Simulation summary

SiO2 on polar-face Al0.25Ga0.75N, N atom (bonded to 1 Al at 1.87 Å and 3 Ga at 1.92 to 1.95 Å; 3.1 Å from the defect's centre; 3.9 Å into the Al0.25Ga0.75N from the interface at the metal face (0001) of Al0.25Ga0.75N) at a Ga dangling bond (backed by three N) with Si in place of the Ga (charge +1; spin moment 1 μB; 0.8 Å into the Al0.25Ga0.75N from the interface at the metal face (0001) of Al0.25Ga0.75N) in a stack; PBEsol ΔSCF on HSE06 geometries (remark: atoms' shifts narrowly missed their lab check; one small model of the interface; the mean of any spin-split line); core-level N 1s binding-energy shift (relative to the mean line inside the Al0.25Ga0.75N without the defect) 0.42 eV
wurtzite gallium nitride (space group No. 186), Co-for-Ga substitution (Co(Ga)), charge +1, spin 5/2, about C3v symmetry, nucleus: Ga with 4 N at 1.93 to 1.98 Å, 3.2 Å from the atom with the most spin, mean of 6 alike; PBEsol on HSE06 geometries; quadrupole coupling eQVzz/h of ⁶⁹Ga 12.8 MHz; net spin on the atom (in its Voronoi cell) 0.016 electrons
the gas-phase ion-pair formation e⁻ + Ti(OMe)4(OMe2) → Ti(OMe)3(OMe2)⁺ + OCH3⁻ + e⁻; B2GP-PLYP-D3(BJ)//ωB97X-D3(BJ) (remark: not checked against measurements); thermochemical threshold energy at 0 K 7.25 eV
host-network oxygen near the interface of a-InGaZnO4 covered by a-SiO2 (model 2), 2.9 Å into the amorphous SiO2 from interface 1, total charge +1, reaction: O-H → H on another O, sought towards the channel's middle; r2SCAN + harmonic transition-state theory (remark: one path at one site in one model; only one step of a longer route, starting from an intermediate; only H's modes are counted; no tunnelling; not checked against measurements); kinetic isotope effect on the forward rate, hydrogen over deuterium (at 125 °C) 3.5; kinetic isotope effect on the forward rate, hydrogen over deuterium (at 400 °C) 2.3; kinetic isotope effect on the reverse rate, hydrogen over deuterium (at 125 °C) 3.2; kinetic isotope effect on the reverse rate, hydrogen over deuterium (at 400 °C) 2.2